Computed values

MgAl2SiN4 in Pmn21, temperature: 500 by r2SCAN+rVV10 → lattice thermal conductivity along the most conductive direction at 500 K (BTE, r2SCAN) 55.01 W m⁻¹ K⁻¹, average lattice thermal conductivity κL at 500 K without isotope scattering (Boltzmann transport equation, r2SCAN) 54.06 W m⁻¹ K⁻¹, relative weight of four-phonon processes in the scattering of heat-conducting phonons at 500 K (r2SCAN Boltzmann transport) 3.8 %, mean free path above which phonons carry half of the heat at 500 K (Boltzmann transport, r²SCAN) 110.0 nm, κ_lat along the a axis at 500 K from the phonon Boltzmann equation in r2SCAN 52.83 W m⁻¹ K⁻¹, lattice thermal conductivity along the b axis at 500 K (BTE, r2SCAN) 50.78 W m⁻¹ K⁻¹